Computed values

* β-silicon nitride, N antisite on the Si site, net spin 1 μB at charge +2 and 0 μB at charge +1: DFT (r2SCAN) (remark: a lower electronic state was found; one charge would lose its carrier to a band; such values missed their lab check) structural relaxation energy of the q = +1 state from the atomic positions of the q = +2 state 1.00 eV
* Ni2Si [Pnma], stoichiometric crystal: PBEsol + transition-state theory with r2SCAN vibrations (remark: the same calculation in r2SCAN missed its lab check on diffusion in compounds; a lower path may exist) activation energy for net-transport (not tracer) diffusion of Ni along the a axis at 300 °C 2.30 eV, log10 of the mass-transport (non-tracer) diffusion coefficient of Ni along the a axis in cm²/s at 100 °C -32.9, log10 of the mass-transport (non-tracer) diffusion coefficient of Ni along the a axis in cm²/s at 300 °C -22.1, log10 of the mass-transport (non-tracer) diffusion coefficient of Ni along the a axis in cm²/s at 400 °C -19.1
* the gas-phase reaction SnMe3(NHEt) → SnHMe3 + HN=CHMe: PBE0-D3(BJ) (remark: not checked against measurements) reaction enthalpy ΔHr at T = 298 K 92.6 kJ mol⁻¹, entropy change of the reaction at 298 K and 1 bar 152 J/(mol K)
* amorphous In3GaZn2O8 with an amorphous Al2O3 overlayer, O atom (bonded to 1 Zn at 1.98 Å and 3 In at 2.08 to 2.16 Å; 6.6 Å into the amorphous In3GaZn2O8 from the interface) in a stack: r2SCAN ΔSCF on HSE06 geometries (remark: atoms' shifts narrowly missed their lab check; one small model of the interface) O 1s BE shift (reference: mean peak position inside the amorphous In3GaZn2O8 film) 0.01 eV
* Hf atom adsorbed on free-standing graphene containing a divacancy with 4 O-for-C substitutions around its edge: HSE06+rVV10 on r2SCAN+rVV10 geometries (remark: not checked against measurements; leaving the opening costs more) Eb for penetration through the sheet, from the landing site 1.46 eV
* uncovered Ru(0001) compared with a SiOCH surrogate, methylated amorphous SiO2 carrying 2.8 Si-bound CH3 and 1.4 OH per nm², initial uptake of RuO4 with no inhibitor, precursor at 10 Pa: transition-state theory on optB88-vdW//r2SCAN+rVV10 (no better than guessing on published processes) (remark: r2SCAN+rVV10 missed its lab check on sticking probabilities; first steps on ideal surfaces, not a film's selectivity; one patch of a glass that a learned potential made; the slab may have a lower form; this approach missed its lab check on selectivity; uptake on Ru(0001) may be too high; uptake on SiOCH may be too low) log10 of the uptake rate ratio of Ru(0001) to SiOCH at 150 °C 12.0, log10 of the uptake rate ratio of Ru(0001) to SiOCH at 250 °C 10.5, log10 of the uptake rate ratio of Ru(0001) to SiOCH at 350 °C 9.5
* amorphous InGaZnO4, Ga atom (bonded to 4 O at 1.83 to 1.90 Å), defect-free, quenched sample 7: DFT (r2SCAN) (remark: such values missed their lab check; a learned potential made the glass) gallium-71 quadrupolar coupling C_Q -14.4 MHz, ηQ 0.62
* gallium phosphide (GaP) [F-43m, #216], intrinsic stacking fault (ISF) on (111), under 2% tensile biaxial strain in the plane: PBEsol on r2SCAN geometries fault-induced potential step ΔV (electron potential energy), crossing towards the cation face 0.000 eV
* silicon (Si), pair made of a substitutional As atom and a substitutional Zn atom, charge +1, spin 1, about C3v symmetry, nucleus: Si with 4 Si at 2.33 to 2.36 Å, 3.86 Å from the atom with the most spin, mean of 3 alike: PBEsol on HSE06 geometries (remark: the ground state is unsure; probably depends on the cell's size; the isotropic part lacks core polarization) ²⁹Si isotropic hyperfine coupling constant 1.18 MHz, A_dip(²⁹Si) (A∥ = A_iso + 2A_dip) -0.71 MHz
* HCOOH* → HCOO* + H* on EtCp-precovered Ru(0001) (1.3 EtCp/nm²), 1.59 nm² cell: optB88-vdW//rev-vdW-DF2 (remark: the same calculation in rev-vdW-DF2 missed its lab check on clean surfaces' barriers; any barrier to entering the layer is left out) ETS relative to the gas-phase reactant -0.63 eV
* amorphous SiO2 surface with 4.1 OH groups per nm², band of the Si-O stretch of O bonded to Mo and Si (mixed with the symmetric Mo-O stretch of O bonded to Mo and Si; one mode per cell) at the reacting site after the step O-H* + O-MoCl4* → (O)2MoCl3* + HCl (earlier: MoCl5 binds at O-H and loses Cl as HCl), 1.5 nm² cell: rev-vdW-DF2 (remark: one small patch, and a learned potential made the glass; the product may have lower forms) average interatomic distance in the bonds that stretch 1.639 Å
* gas-phase reaction B(OiPr)3 + NH3 → B(NH2)(OiPr)2 + iPrOH: ωB97M(2)//PBE0-D3(BJ) (remark: not checked against measurements; the barrier from the reactants' complex may be much higher) enthalpy of activation at 298 K (one step, relative to separated reactants) 110.7 kJ mol⁻¹
* gaseous Ni(NH2), name: amidonickel: binary-encounter-Bethe (BEB) theory on Hartree-Fock orbitals with an ωB97M-V threshold (remark: not checked against measurements; Hartree-Fock's electronic state may differ from DFT's) maximum total electron-impact ionization cross section 5.91 Å², energy of the electron-impact ionisation cross-section maximum 76 eV
* gas-phase addition pathway from MoOCl3 + NH3 to Mo(NH2)(OH)Cl3: ωB97X-D3(BJ) entropy change of the reaction at 298 K and 1 bar -161.8 J/(mol K), reaction zero-point energy change ΔE_ZPE 7.5 kJ mol⁻¹
* Sr2LiGe3 [Pnnm, #58], r2SCAN structure, axes c < a < b: LAK areal ballistic conductance for transport normal to the (111) plane 0.234 ×10¹⁵ S/m²
* isolated slab with 6 metal-atom layers built from bulk P21/c Hf0.5Zr0.5O2 in the (001) orientation, Hf and Zr in alternate planes, with 1 × (O added as a peroxide) on each face per 27 Å² cell: r2SCAN+rVV10 (remark: not checked against measurements) effective coordination number (ECN) in cation layer 1, counting from the face with higher E_vac 5.9, effective coordination number (ECN) in cation layer 2, counting from the face with higher E_vac 6.6, effective coordination number (ECN) in cation layer 3, counting from the face with higher E_vac 6.7, effective coordination number (ECN) in cation layer 4, counting from the face with higher E_vac 6.6, effective coordination number (ECN) in cation layer 5, counting from the face with higher E_vac 6.4, effective coordination number (ECN) in cation layer 6, counting from the face with higher E_vac 5.9
* surface reaction CH3OH* → CH3O* + H* on the Si-terminated PtSi(011) surface (axes b < a < c): rev-vdW-DF2 length of the breaking O-H bond in the transition state 1.27 Å, ν_imag of the transition state (magnitude, slab frozen) 1157 cm^-1, net Bader charge on the adsorbate in the activated complex -0.31 e, zero-point vibrational energy correction to the forward reaction barrier -0.17 eV
* Nb2N [P-31m], Ni migration by the vacancy mechanism, on Nb's site, paired with a vacancy of Nb: RPBE on r2SCAN geometries (remark: not checked against measurements) Eb(solute–vacancy), with Eb > 0 for attraction 0.38 eV
* zinc-blende aluminum phosphide, Al-site Y: DD-RSH-CAM nearest-neighbour Y–P distance, charge state +2 2.71 Å, off-center distance of the Y dopant, charge state +2 0.91 Å, nearest-neighbour Y–P distance, charge state +1 2.63 Å, off-center distance of the Y dopant, charge state +1 0.57 Å, nearest-neighbour Y–P distance, charge state 0 2.59 Å, off-center distance of the Y dopant, charge state 0 0.15 Å
* gas-phase reaction SnH3(NCO) → SnH3 + NCO: CCSD(T)//PBE0-D3(BJ) (remark: not checked against measurements) bond strength as the dissociation enthalpy at T = 298 K 379.7 kJ mol⁻¹
* Nb5Sb4 [I4/m, #87], r2SCAN structure: hybrid DFT (HSE06) ⟨vF⟩ 4.34 ×10⁵ m/s
* amorphous mixed oxide of indium, gallium and zinc in the atomic proportions 1:1:4, O atom (bonded to 1 In and 3 Zn; 3.05 Å from the defect) at an O vacancy holding one H (charge -1; as H on metal; the missing O was bonded to 4 Zn; nearest metals Zn at 1.9 Å, Zn at 2.1 Å, Zn at 2.1 Å, Zn at 2.8 Å and Zn at 3.0 Å): DFT (r2SCAN) (remark: not checked against measurements; a learned potential made the glass; it may ionize in a larger cell; metals trap two of the electrons, and in HSE06 such forms are almost never as stable as charge +1; without the cell's charged background, about 0.2 eV higher per unit of positive charge; with the core hole its sign may differ) initial-state O 1s core-level binding energy shift relative to the O average in the defect-free film -0.09 eV, initial-state O 1s core-level binding energy shift relative to the same atom in the defect-free structure 0.10 eV
* wurtzite GaN co-doped with Zn (16.7% of cation sites) and Ta (8.33% of cation sites), stress-free, one quasi-random Ga36Zn8Ta4N48 cell, single domain: DFT (r2SCAN) (remark: not checked against measurements) e33 0.82 C/m2, e31 -0.33 C/m2, e15 -0.22 C/m2, e31,eff of a substrate-clamped thin film -0.58 C/m2
* amorphous Zr2Al2O7, reaction Al-O + H2O → Al-OH + H-O of one molecule with one Al-O bond, at one 1.81 Å bond picked for a low transition state, with the attacked Al bonded to 5 O, and the leaving O to 1 Al and 2 Zr at angles of 101° and 125° to the bond: r2SCAN+rVV10 (remark: a learned potential made the glass; other bonds change too; the attacked bond doesn't fully break) zero-point energy (ZPE) contribution to the transition state energy, referenced to the isolated molecule and the empty glass 0.03 eV, ZPE correction to the reaction energy (from the gas-phase molecule and pristine glass) 0.16 eV